Task: estimate the DFT (r2SCAN) result for TiCu2Al in Fm-3m (+1.5% uniaxial strain along [110]).
Answer: density of states within about 0.2 eV of the Fermi energy 0.401 states/eV per atom, avg. Fermi velocity v_F 5.261 10⁵ m/s, E(ε) − E(0) 1.364 meV/atom and applied uniaxial stress (σ > 0 for tension) 2.495 GPa

Task: estimate the DFT-LDA result for VCo3Se4 in P-43m.
Answer: enthalpy of formation -0.40 eV/atom

Q: What does optB88-vdW give for Pd2Tl3 in P-3m1 (-2.4% biaxial strain in the (10-10) plane, other dimensions held)?
A: The theoretical bandgap energy is 0.00 eV.

Task: estimate the DFT (r2SCAN) result for MoGaO4 in I41md, no. 109.
Answer: average volume per atom 10.6 Å³ per atom

Task: estimate the rSCAN result for Sr3CaS4 in Pm-3m, no. 221.
Answer: average volume per atom 26.5 Å³ per atom

Task: estimate the hybrid DFT (HSE06) result for Al6PAs5 in C222, no. 21 (-0.75% (001) biaxial strain).
Answer: theoretical bandgap energy 1.99 eV

Q: What does PET-OMat-S (machine-learned potential) give for InGa4PAs4 in R3m, no. 160?
A: The elastic stiffness c44 is 31.80 GPa, the Poisson's ratio ν_H in the Hill approximation is 0.248, the empirical-model Hv is 5.319 GPa, the longitudinal acoustic velocity (polycrystalline average) is 4.614 km/s, the isotropic aggregate V_S is 2.671 km/s and the Θ_D (elastic) is 304.5 K.

Q: What does optB88-vdW give for Cu2IrZn in P4/mmm?
A: The density of states within about 0.2 eV of the Fermi energy is 0.485 states/eV per atom and the avg. Fermi velocity v_F is 5.049 10⁵ m/s.